First-principles data

formula; space group; case; theory; remark; result
monoclinic HfO2; P21/c; Cu on Hf's site, net spin 1 μB at charge -2 and 0 μB at charge -3; DFT (r2SCAN); "the host also self-traps holes; from an extrapolated curve; such barriers missed their lab check, and real ones can be far lower"; classical h⁺ capture barrier (CCD curve crossing, q_initial = -3) 1.80 eV
alpha-quartz silica; -; nearest-neighbor O_i–H_i pair, total magnetic moment 1 μB for q = 0 and 0 μB for q = -1, metastable configuration at q = -1; hybrid DFT (HSE06); "from an extrapolated curve; such barriers missed their lab check, and real ones can be far lower"; classical h⁺ capture barrier (CCD curve crossing, q_initial = -1) 0.29 eV